| Crystal | Space group | System | Theory | Result |
|---|---|---|---|---|
| Si7C | P-43m | neutral Si on the C site, 32 atoms/cell | r2SCAN meta-GGA | mean outward shift of the defect site's first shell of neighbours 0.348 Å; largest shift of a host atom 0.348 Å |
| InGa2Al2As5 | R3m | substitutional Sn impurity at the Ga site (site 1 of 2), doped with 16.7% tin | DFT (PBEsol) | lattice constant a 4.105 Å; lattice constant c 50.08 Å; mean distance from the doped site to its 4 nearest neighbours 2.662 Å; change in volume per atom 2.165 % |